Crystal  Space group  Functional  Optical transmission window width above the lowest-energy plasmon [eV]  Width of the photon-energy interval showing hyperbolic behaviour [eV]  Chroma in the L*a*b* color space  Lightness L*  Colour coordinate a*  CIE b*
Al6PdPt2  P-3m1  r2SCAN  0.00  0.00  22  94  -6  21
MgN3Zr2  Immm  r2SCAN+rVV10  0.65  0.73  26  52  26  6
Ca2NaNb4O12Sr  Pm  r2SCAN  2.56  0.00  49  29  49  3
Al7Cu24MgS32  Cm  r2SCAN  0.28  0.00  30  33  30  5